Simulation summary

| crystal | case | method | remark | Al 2p3/2 core ionization energy (relative to the vacuum level of the surface with no adsorbate, calibrated using one experimental peak) [eV] |
|---|---|---|---|---|
| clean a-Al2O3 slab | surface Al atom (bonded to 5 O; 2.4 Å below the adsorbate-free surface's top heavy atom) beside reacted AlMe2Cl (split into C2H6Al (on Al and O) and Cl (on Al)), coverage 0.90 per nm² | r²SCAN ΔSCF on r²SCAN+rVV10 geometries | its lab check passed, but had no case like this; one small patch, and a learned potential made the glass; its calibration, in a metal, may not carry over; other products may be lower | 80.06 |